DFT results

Calculations on Fe4PtNi3 [I4/mmm] with EAM (force field) yield an elastic constant C44 of 96.19 GPa. Calculations on AlScLa2O6 [P4/mmm] (at 1.5 GPa) with LDA yield a volume strain εV of -0.732 %. With revPBE, we obtain for B2 MoTa an average volume per atom of 17.0 Å3/atom. With PBE+D3(BJ), we obtain for TiMoS3Te [P3m1] a magnetic moment per atom of 0.05 Bohr magnetons per atom.